Computed values

Within mBEEF, monoclinic CsRbAg₆Te₂S₂ (space group Cm) (remark: doubtful: it includes the strain energy of another functional's geometry) is found to have a formation energy referenced to the C2/m phases of CsRbAg₆Te₄ and CsRbAg₆S₄ of 6.035 meV per atom.